First-principles data

We ran r2SCAN molecular dynamics on the recoil ejection of Al from the surface of bare Al(100) slab (topmost Al, 8-fold coordinated to Al atoms of the surface, recoiling along the outward normal with an initial 4.473 eV, lateral cell area 1.27 nm², 0 K, single MD trajectory) and found that its normal component of the Al kinetic energy after 83.69 fs is 1.02 eV and its normal component of the Al kinetic energy after 105.64 fs is 0.63 eV. We ran r2SCAN molecular dynamics on the recoil ejection of Al from the surface of clean NiAl(110) (kick along the outward normal to the Al atom, which has 6 Al-Ni and 4 Al-Al bonds to the surface and is outermost, 0.92 nm² cell at 0 K, one trajectory after a recoil of 6.623 eV) and found that its normal component of the Al kinetic energy after 72.89 fs is 1.40 eV and its normal component of the Al kinetic energy after 87.97 fs is 1.05 eV. When the recoil ejection of Al from the surface of bare α-Al2O3(0001) (1.37 nm² slab at 0 K, Al launched at 25.2 eV along the outward normal from 1.01 Å below the top atom, 6 bonds to substrate O, single run) is calculated with r2SCAN molecular dynamics, the normal component of the Al kinetic energy after 4.08 fs is 22.93 eV, the normal component of the Al kinetic energy after 8.41 fs is 20.39 eV, the normal component of the Al kinetic energy after 12.19 fs is 18.85 eV, the normal component of the Al kinetic energy after 17 fs is 15.85 eV, the normal component of the Al kinetic energy after 21.4 fs is 12.86 eV and the normal component of the Al kinetic energy after 27.4 fs is 9.45 eV.